Computed values

When a wurtzite Al0.67Sc0.33N(0001) film sandwiched between two Mo(110) electrodes under short-circuit boundary conditions (8 cation planes thick, ordered alloy with zigzag chains of the rarer cation, bcc Mo strained to fit the film, abrupt single-domain model, with Sc in place of all the outermost cations at its top interface, polarized toward the top interface) is calculated with LDA on r2SCAN+rVV10 geometries (remark: the same calculation in HSE06 missed its lab check), the electron Schottky barrier height with polarization pointing away from the interface is 0.74 eV, the E_C − E_F at the interface that the polarisation points towards is 1.86 eV, the p-type Schottky barrier with polarisation pointing away from the interface is 2.11 eV and the φ_Bp at the interface where P points from the film into the electrode is 0.99 eV.
When the aqueous reaction of water with the SiGe model cluster SiH(GeH3)2-OH that breaks the Si–O bond (3 further explicit waters, in pure water, associative path) is calculated with LC-ωPBE-D3(BJ)/SMD//B3LYP-D4 (remark: this method missed its lab check; the change with temperature is unreliable), the log10 of the reaction rate per bond in 1/s from the Eyring equation for pure water at 80 °C is -2.8 and the log10 of the reaction rate per bond in 1/s from the Eyring equation for pure water at 160 °C is -1.4.
We ran r2SCAN with HSE06 band edges on a bismuth substitutional on gallium in luzonite Ga0.75Al0.25As (an ordered alloy) and found that its lowest stable charge state is 0.00 e.
We ran r2SCAN+rVV10 on anatase TiO2 co-doped with 1 Er substituting for Ti and 1 interstitial H per 16 formula units (lowest arrangement found, stress-free, space group Pm) (remark: not checked against measurements; 4f levels left out) and found that its O contribution to the valence band maximum is 0.96 and its fractional contribution of titanium to the conduction band edge is 0.97.